DFT results

SrCaLaBiO₆ [Pc] | r²SCAN | average QTAIM atomic volume of Sr 16.9 Å3 | average QTAIM atomic volume of Ca 11.2 Å3 | average QTAIM atomic volume of La 18.9 Å3 | average QTAIM atomic volume of Bi 12.3 Å3 | average QTAIM atomic volume of O 14.9 Å3
SrAu₄Al₄ [I4/m] | r²SCAN | average QTAIM atomic volume of Sr 22.1 Å3 | average QTAIM atomic volume of Au 33.7 Å3 | average QTAIM atomic volume of Al 7.3 Å3
TlBiP2S7 [P21/c] | r²SCAN | average QTAIM atomic volume of Tl 32.2 Å3 | average QTAIM atomic volume of Bi 21.4 Å3 | average QTAIM atomic volume of P 10.3 Å3 | average QTAIM atomic volume of S 28.8 Å3
CsBiMgF6 [Imma] | r²SCAN | average QTAIM atomic volume of Cs 38.3 Å3 | average QTAIM atomic volume of Bi 17.8 Å3 | average QTAIM atomic volume of Mg 4.4 Å3 | average QTAIM atomic volume of F 16.5 Å3
Mg₈Pd₂In₃ [Cmmm] | r²SCAN | average QTAIM atomic volume of Mg 8.3 Å3 | average QTAIM atomic volume of Pd 47.2 Å3 | average QTAIM atomic volume of In 41.8 Å3
ordered Mg₀.₅Cd₀.₅S [I4̄2d] | r²SCAN | average QTAIM atomic volume of Mg 6.4 Å3 | average QTAIM atomic volume of Cd 20.6 Å3 | average QTAIM atomic volume of S 34.4 Å3
Ti3NbSe8 [R-3m] | r²SCAN+rVV10 | average QTAIM atomic volume of Ti 9.6 Å3 | average QTAIM atomic volume of Nb 13.2 Å3 | average QTAIM atomic volume of Se 28.7 Å3
Rb3InBr4 [I4/mmm] | r²SCAN+rVV10 | average QTAIM atomic volume of Rb 29.1 Å3 | average QTAIM atomic volume of In 34.1 Å3 | average QTAIM atomic volume of Br 46.4 Å3
Sc₂MgRh₂ [P4/mbm] | r²SCAN | average QTAIM atomic volume of Sc 10.9 Å3 | average QTAIM atomic volume of Mg 8.5 Å3 | average QTAIM atomic volume of Rh 29.9 Å3
(NO)(BrOF₄) [Pnma] | r²SCAN+rVV10 | average QTAIM atomic volume of N 9.1 Å3 | average QTAIM atomic volume of Br 10.8 Å3 | average QTAIM atomic volume of O 15.6 Å3 | average QTAIM atomic volume of F 14.7 Å3
La₂Pt₄AgGa₃ [P4̄m2] | r²SCAN | average QTAIM atomic volume of La 20.9 Å3 | average QTAIM atomic volume of Pt 23.5 Å3 | average QTAIM atomic volume of Ag 18.6 Å3 | average QTAIM atomic volume of Ga 14.4 Å3
SrPtBr₆ [C2/c] | r²SCAN+rVV10 | average QTAIM atomic volume of Sr 19.5 Å3 | average QTAIM atomic volume of Pt 16.0 Å3 | average QTAIM atomic volume of Br 33.1 Å3
Sc4C3 [I-43d] | r²SCAN | average QTAIM atomic volume of Sc 10.0 Å3 | average QTAIM atomic volume of C 17.8 Å3
C₁₃H₁₄O₆ [P1̄] | r²SCAN+rVV10 | average QTAIM atomic volume of C 8.5 Å3 | average QTAIM atomic volume of H 6.2 Å3 | average QTAIM atomic volume of O 15.7 Å3
Hf₆C₅O [C2/m] | r²SCAN | average QTAIM atomic volume of Hf 11.2 Å3 | average QTAIM atomic volume of C 13.9 Å3 | average QTAIM atomic volume of O 11.7 Å3
Cs₂(O₂)F₆ [P1] | r²SCAN | average QTAIM atomic volume of Cs 36.0 Å3 | average QTAIM atomic volume of O 10.3 Å3 | average QTAIM atomic volume of F 16.1 Å3